Calculated properties

Crystal	Space group	Theory	Theoretical direct band gap with SOC [eV]
In5GaI6 (indium gallium iodide)	C2/m, no. 12	r2SCAN+rVV10	1.19
RbHgAlF6 (rubidium mercury aluminum fluoride)	P312, no. 149	r²SCAN	3.70
CsNa2I3 (cesium sodium iodide)	Immm, no. 71	r2SCAN+rVV10	3.89
O9 Pb1 Rb2 Si3	P63/m, no. 176	r²SCAN	3.45
MgHg2CdTe4 (magnesium mercury cadmium telluride)	I-42m, no. 121	r2SCAN+rVV10	0.48
KHIF	Cm	r2SCAN+rVV10	4.50
PbPtBr6	C2/c	r2SCAN+rVV10	1.66
Li2ThBr6 (lithium thorium bromide)	P-31m, no. 162	r2SCAN+rVV10	4.25